* gas-phase dissociative electron attachment e⁻ + Mo(iPrCp)2 → Mo(iPrCp)⁻ + iPrCp: ωB97M-V//ωB97X-D3(BJ) (remark: not checked against measurements) thermochemical threshold at 0 K 4.62 eV
* amorphous multicomponent oxide with In, Ga and Zn cations in a mole ratio of 3:1:1, In atom (with a share of the trapped electrons; neighbours O at 2.15, 2.21, 2.27 and 2.28 Å; nearest metal In at 2.80 Å; 1.74 Å from the defect) at an O vacancy (charge 0; the missing O was bonded to 3 In; nearest metals In at 1.7 Å, In at 2.0 Å, In at 2.6 Å, Zn at 3.3 Å and In at 3.6 Å): r2SCAN (remark: not checked against measurements; a learned potential made the glass; with the core hole its sign may differ) initial-state ΔBE(In 1s) vs. the In mean in the defect-free film 0.39 eV, initial-state In 1s core-level binding energy shift relative to the same atom in the defect-free structure 0.28 eV
* non-crystalline InGaZnO₄, O atom (neighbours Ga at 1.85 Å (which has 3 O), Ga at 1.89 Å (4 O), In at 2.13 Å (6 O); 3.24 Å from the defect) at an O vacancy (charge +1; the missing O was bonded to 2 Ga and 1 Zn; nearest metals Ga at 2.3 Å, Zn at 2.7 Å, Ga at 3.2 Å, Ga at 3.3 Å and Zn at 3.5 Å): r2SCAN (remark: not checked against measurements; a learned potential made the glass; this form is never the stable one in HSE06) ¹⁷O isotropic hfcc -45.2 MHz, principal value of A(¹⁷O) with the smallest magnitude -34.5 MHz, ¹⁷O hyperfine tensor eigenvalue of second-largest magnitude -34.9 MHz, principal value of A(¹⁷O) with the largest magnitude -66.2 MHz
* splitting of [BF₂(OH)-OH]⁻ at its B-O bond by HF with water as the solvent, explicit solvation by 3 extra waters, 1 molar etchant, dissociative channel: ωB97M-V/SMD//B3LYP-D4 (remark: this method missed its lab check; rough, as its top isn't a saddle) ΔE‡_elec(gas) contribution to ΔG‡ (25 °C) -50.9 kJ/mol, continuum solvation contribution to the Gibbs energy of activation at 25 °C 70.9 kJ/mol, ΔZPVE term in ΔG‡ (25 °C) 1.9 kJ/mol, thermal contribution to the activation enthalpy (excluding zero-point energy) at 25 °C 5.1 kJ/mol, −TΔS contribution to ΔG‡ at 25 °C 34.9 kJ/mol
* monoclinic (P21/c) HfO2 with Y on 12.5% of the cation sites, Si on 6.25% of the cation sites and compensating vacancies on 3.12% of the O sites, stress-free, one quasi-random Hf26Y4Si2O62 cell: LDA tr(ε^S)/3 (static, relative) 16.4, smallest principal component of the clamped static dielectric tensor 14.2, intermediate principal value of the clamped static dielectric tensor 17.0, largest principal static εr at constant strain 18.1
* interstitial hydrogen near the interface between amorphous Al₂O₃ and the underlying amorphous SiO₂, z = 1.5 Å into a-SiO₂ (z = 0 at interface 2), nearest bonded atoms 1 O at q = +1 and 1 Al at q = -1: HSE06 (remark: one site in one model; its depth differs with its charge; this method missed its lab check) effective correlation energy U for defect charge q = 0 -3.90 eV
* gas-phase EI fragmentation pathway CH₂ClI + e⁻ → CHClI + H⁺ + 2e⁻: ωB97M-V//ωB97X-D3(BJ) thermochemical threshold at 0 K 17.53 eV
* Mo-doped ZnO (P63mc, 2.78% of Zn sites substituted, 1.2×10²¹ cm⁻³), regular array of uncharged dopant atoms, r2SCAN-optimized cell of the undoped host, site point group 3m, spin-orbit effects omitted: r2SCAN (remark: the same calculation in HSE06 missed its lab check) calculated bandgap shift of the undoped host with the same number of added electrons and a uniform compensating background -0.050 eV, blue shift of the absorption edge of the undoped host at the same electron concentration in jellium 1.854 eV, optical effective mass of the undoped host with the same number of electrons added in a jellium background 0.565 m_0, unscreened ħω_p (undoped host, same electron count, jellium background) 2.40 eV
* amorphous multicomponent oxide with In, Ga and Zn cations in a mole ratio of 3:2:1, O atom (bonded to 3 In and 1 Zn; 3.87 Å from the defect) at an O vacancy (charge 0; the missing O was bonded to 3 In and 1 Ga; nearest metals In at 1.4 Å, Ga at 2.1 Å, In at 2.3 Å, In at 2.6 Å and Zn at 3.3 Å): r2SCAN (remark: such values missed their lab check; a learned potential made the glass; it may ionize in a larger cell) C_Q(¹⁷O) 3.86 MHz, quadrupolar asymmetry parameter ηQ 0.20
* 4H-SiC, Ga_{Si} center, charge-state-specific ground-state geometry: DD-r2SCAN (remark: not checked against measurements) (-1/0) CTL above the VBM 0.45 eV, pressure coefficient of ε(0/-1) − EV 1 meV/GPa, pressure dependence of the (0/-1) level depth below EC, d(EC − ET)/dP 2 meV/GPa; vs lab value: SiC (4H, P63mc): defect level above the valence band = 0.3 eV (for Ga, acceptor)
* the reaction Al(acac)(CH3)2* → Al(acac)(CH3)* + CH3* on Mo(111), acac: acetylacetonate: harmonic transition-state theory on rev-vdW-DF2 (remark: this method missed its lab check on barriers) log10 of the forward rate coefficient in s⁻¹ at 200 °C 7.6, log10 of the forward rate coefficient in s⁻¹ at 300 °C 8.7, log10 of the forward rate coefficient in s⁻¹ at 400 °C 9.4, base-10 logarithm of the per-site reverse rate constant in s⁻¹ at 300 °C and unit coverages 2.6, reactive sticking coefficient at 300 °C (log10) 0.0
* Si, Au_{Si}–Hᵢ center, charge 0, spin 1, about Cs symmetry, nucleus: Au with 1 H at 1.71 Å and 4 Si at 2.36 to 2.55 Å, part of the defect and with the most spin: HSE06 (remark: the ground state is unsure) atomic spin population (Voronoi partitioning) 0.312 electrons, atomic s spin population ρs (PAW sphere) -0.005 electrons, spin-up minus spin-down p occupation in the atom's PAW sphere 0.156 electrons, atomic d spin population ρd (PAW sphere) 0.066 electrons
* surface-hydroxylated m-HfO₂(-111) (2.3 OH_t and 2.3 OH_br per nm²), C atom (bonded to 3 H and C; one of 3 alike) of intact adsorbed tBuCOOH, surface coverage 0.76 nm⁻²: HSE06 ΔSCF on r2SCAN+rVV10 geometries (remark: its lab check passed, but had no case like this; at best metastable, as a reacted form is lower) C 1s binding energy (referenced to the vacuum level of the adsorbate-free surface, calibrated to one measured line) 289.98 eV
* a shorted capacitor of tetragonal (P4mm) KNbO3 (001) between Rh-ended RhAl(001) electrodes, 17 cation planes thick, ending in NbO2, CsCl-type RhAl strained to fit the film, abrupt single-domain model: r2SCAN+rVV10 (remark: not checked against measurements; the electrode is strained by up to 5.6%; carriers spilled into the film in r2SCAN+rVV10, so barriers and fields reflect a pinned band edge, not the interface) normalized out-of-plane polarization P/P_bulk in the middle of the film 82 %
* polar orthorhombic (Pca21) ZrO₂ with Mg on 6.25% of the cation sites and compensating vacancies on 3.12% of the O sites, (001) film, equibiaxial strain +2%, one SQS realization, cell contents Zr₃₀Mg₂O₆₂: r2SCAN+rVV10 (remark: not checked against measurements) cell length a 5.344 Å, b-axis lattice parameter 5.168 Å, lattice parameter c 5.039 Å
* a-InZnO (In:Zn = 1:1), In atom (bonded to 6 O; 3.43 Å from the defect) at interstitial H (charge -1; as a hydroxyl; nearest metals Zn at 2.5 Å, Zn at 2.5 Å, Zn at 2.6 Å, In at 2.6 Å and In at 2.6 Å): r2SCAN (remark: such values missed their lab check, which had only other elements; a learned potential made the glass; metals trap two of the electrons, and in HSE06 such forms are almost never as stable as charge +1; the sign means little, as η is near 1) C_Q(¹¹⁵In) -157 MHz, quadrupolar asymmetry parameter ηQ 0.92
* hexagonal La₂O₃, Hᵢ–Hᵢ center, charge -1, spin 1/2, about C2 symmetry, nucleus: O with 4 La at 2.36 to 2.45 Å and 1 H at 2.46 Å, 2.46 Å from the atom with the most spin, mean of 2 alike: HSE06 (remark: this charge is never the stable one) spin-up minus spin-down p occupation in the atom's PAW sphere 0.050 electrons
* dried amorphous SiO2, with strained, exposed Si and 1.4 free OH per nm², reaction GeCl4 → GeCl3* + Cl*, 1.45 nm² cell: ωB97M-V//r2SCAN+rVV10 (remark: not checked against measurements; one patch of a glass that a learned potential made; the slab has a lower form) energy of the adsorbed products relative to the separated reactants -1.04 eV
* O vacancy close to the interface of a HfO₂/SiO₂ gate stack on Si₀.₅Ge₀.₅(001) biaxially strained to match Si, 0.1 Å into the amorphous SiO2 from interface 1, the upper (001) face of Si0.5Ge0.5 against SiO2, at a site bonded to 2 Si: HSE06 (remark: one site in one model; shallow levels aren't counted) defect charge q stable over the whole Si₀.₅Ge₀.₅ bandgap 0.00 e
* amorphous Si3N4 with 4.3 NH2 and 4.3 NH per nm², reaction N-H* + Ru(acac)3 → N-Ru(acac)2* + Hacac (Ru(acac)3 = tris(acetylacetonato)ruthenium) at a full inhibitor layer of acetic acid (bound by AcOH + NH2* → C2H3O2* + NH3; 4.3 per nm²), 1.16 nm² cell, gas at 10 Pa: transition-state theory on optB88-vdW//r2SCAN+rVV10 (remark: not checked against measurements; from a constrained structure, not a true saddle; its edge-sharing tetrahedra may be unusually reactive; one patch of a glass that a learned potential made; the slab has a lower form; with estimated vibrations) log10 of the reactive sticking probability at 250 °C -33.3
* AlN, Ag_{Al} center, direction-averaged, q = -2, n_def = 1e20 cm⁻³, carrier-phonon scattering not included: PBEsol (partly with r2SCAN force constants) + T-matrix and Boltzmann transport (remark: the same calculation in r2SCAN missed its lab check on dopants that give free carriers; from a small supercell, whose images affect the defect strongly) LTC at 300 K with the defect modelled solely by its mass difference ΔM 136 W/(m K)
* gas-phase dissociation ZrF4(NMe3) → ZrF4 + NMe3: B2GP-PLYP-D3(BJ)//ωB97X-D3(BJ) (remark: not checked against measurements) bond strength (BDE, 0 K) 1.25 eV
* gas-phase reaction MoOBr2 → MoOBr + Br: r2SCAN-D4//PBE0-D3(BJ) (remark: not checked against measurements) enthalpy of reaction at 298 K 375.1 kJ/mol
* initially unpassivated copper (110) surface with bromine adsorbed to an areal density of 16.7 atoms/nm², reaction Br(g) → Br(surface), surface unit cell of 0.72 nm²: rev-vdW-DF2//r2SCAN+rVV10 (remark: r2SCAN+rVV10 missed its lab check; a rebuilt layer, which a real surface needn't reach) cumulative average reaction energy up to this coverage, starting from zero -2.49 eV